Simulation summary

MnPd3Ag4 (space group Immm), FM spin arrangement by MS1 -> total magnetic moment per atom 0.6 μ_B/atom
In3Al3Sb4As2 (space group P3m1) by PBEsol -> volume per atom 30 Å^3/atom
CoPtAl2 (space group P1) by r2SCAN (remark: doubtful: it includes the strain energy of another functional's geometry) -> ΔEf -0.8 eV/atom
bromoform (CHBr3) (space group P63), at 8 GPa by HSE06+D3 -> effective mass of electrons 0.68 m0
V3IrN (space group Pm-3m) by PET-OMat-S (machine-learned potential) -> lowest zone-center optical phonon frequency (negative if imaginary) 117.4 cm^-1
SiTe (space group Cmc21) by HSE06 -> computed band gap 0.9 eV [lab value: SiTe (amorphous): optical gap = 1.24 eV (mobility edge to mobility edge transition, pump-probe reflectivity)]
Mo3WO12 (space group Cm) by SCAN+rVV10 -> absorption edge at α = 10 μm⁻¹ 3.295 eV, reflectance at 589 nm 20.60 %, refractive index at 589 nm 2.662, optical extinction coefficient at a wavelength of 589 nm 0.001, refractive index at 193 nm 1.698, optical extinction coefficient at a wavelength of 193 nm 1.348
ZrNbMo2Cr4C4 (space group I4mm) by r2SCAN+SOC -> average DOS within approximately ±0.4 eV of the Fermi level 0.605 states/eV per atom